Calculated properties

Q: What does PBEsol on HSE06 geometries give for W incorporated on the Ga sublattice in hexagonal GaN (charge +2, spin 1/2, about Cs symmetry)?
A: The total spin population on the Ga atoms is 0.13 electrons, the total spin population on the N atoms is 0.24 electrons and the total spin population on the W atoms is 0.63 electrons.

Task: estimate the r²SCAN on HSE06 geometries result for O on P's site next to Zn on Ga's site in zinc-blende GaP [F-43m] (charge -1, spin 1/2, about Cs symmetry) (remark: this charge is never the stable one).
Answer: total spin population on the Ga atoms 0.56 electrons, total spin population on the O atoms 0.10 electrons, total spin population on the P atoms 0.32 electrons and total spin population on the Zn atoms 0.02 electrons

Task: estimate the HSE result for Rh incorporated on the Ga sublattice in monoclinic Ga₂O₃ (charge +1, spin 1/2, on the Ga site with 6 O at a mean 2.00 Å, about Cs symmetry).
Answer: total spin population on the Ga atoms 0.00 electrons, total spin population on the O atoms 0.29 electrons and total spin population on the Rh atoms 0.70 electrons

Q: What does DD-PBE0 on HSE06 geometries give for Li incorporated on the Zn sublattice neighboring Mg incorporated on the Zn sublattice in InGaZnO₄ [#10] (Ga and Zn ordered in rows, charge 0, spin 1/2, about C1 symmetry)?
A: The total spin population on the Ga atoms is -0.01 electrons, the total spin population on the In atoms is 0.00 electrons, the total spin population on the Li atoms is -0.01 electrons, the total spin population on the Mg atoms is 0.00 electrons, the total spin population on the O atoms is 1.02 electrons and the total spin population on the Zn atoms is 0.00 electrons.